First-principles data

When PbInIO6 (P312, trigonal) is calculated with DFT-r2SCAN, the magnetic moment is 0.00 μB/atom.
When orthorhombic barium metasilicate is calculated with DFT-r2SCAN, the magnetic moment is 0.00 μB/atom.
When A15 Nb3Ir is calculated with DFT-r2SCAN, the magnetic moment is 0.00 μB/atom.
When LiCoMnO4 (Imma, orthorhombic) is calculated with DFT-r2SCAN, the magnetic moment is 0.00 μB/atom.